Computed values

Compound, Space group, Case, Method, Remark, Result, expt.
LaNiTeO6, C2, at 600 K, r2SCAN+U, -, median heat-carrier MFP 11 nm; median group velocity of heat-carrying phonons 3.0 km s⁻¹; median τ of heat-carrying phonons 3.8 ps, -
AuAsTeO₆, P3̄1c, p-type transport, r2SCAN + SOC, "The undoped crystal's own electrons and holes change the coefficient by 10 μV/K or more up to 10²¹ per cm³ at 300 K, up to 10²¹ at 600 K and up to 10²¹ at 900 K, and the second set's often at heavier doping and lower temperature too. Those values, of which some even have their sign reversed, hang on the overlap, and on giving electrons and holes the same relaxation time. r2SCAN can close a real gap", (PF/τ)_max (300 K) 16 ×10¹⁰ W/(m K² s); (PF/τ)_max (600 K) 11 ×10¹⁰ W/(m K² s); (PF/τ)_max (900 K) 4.7 ×10¹⁰ W/(m K² s), -
SrTaAsO6, P312, at 300 K, r2SCAN, -, upper cut-off frequency enclosing 50% of the integrated spectral thermal conductivity κ(ω) 59 cm⁻¹; upper cut-off frequency enclosing 90% of the integrated spectral thermal conductivity κ(ω) 141 cm⁻¹, -
wurtzite-stannite MgCu₂SiS₄, -, free carriers (electrons), HSE06 + SOC, -, (PF/τ)_max (300 K) 12 ×10¹⁰ W/(m K² s); (PF/τ)_max (600 K) 32 ×10¹⁰ W/(m K² s); (PF/τ)_max (900 K) 49 ×10¹⁰ W/(m K² s), -
As₂Se₃, P2₁/m, -, r2SCAN and r2SCAN+rVV10, has imaginary modes, high-frequency dielectric constant ε_∞ 20.2; n 4.49; Δn 1.555; sub-gap reflectivity R 0.404; electronic polarizability volume 24.7 Å³ per formula unit; highest infrared-active longitudinal optical mode frequency 256 cm⁻¹, "As2Se3 (amorphous): refractive index 2.8 (at 10600 nm, 298 K); As2Se3 (phase not stated): electronic permittivity 8.8 (along c, 300 K)"
Ca2(AsO4)Cl, Pbcm, -, r2SCAN, -, Ca phonon band center 198 cm⁻¹; As phonon band center 335 cm⁻¹; O phonon band center 447 cm⁻¹; Cl phonon band center 152 cm⁻¹, -
AsP3, Cm, at 300 K, r2SCAN+rVV10, -, "lattice thermal conductivity along the a axis 9.2 W/m·K; κ_L,b 46 W/m·K; LTC along the c-axis 28 W/m·K", -
AlSbO₄, Cmmm, free carriers (electrons), r2SCAN + SOC, -, thermoelectric power (TEP) at room temperature with doping of 1e+18 per cubic centimetre -347 μV K⁻¹; thermoelectric power (TEP) at room temperature with doping of 1e+19 per cubic centimetre -163 μV K⁻¹; thermoelectric power (TEP) at room temperature with doping of 1e+20 per cubic centimetre -46 μV K⁻¹, -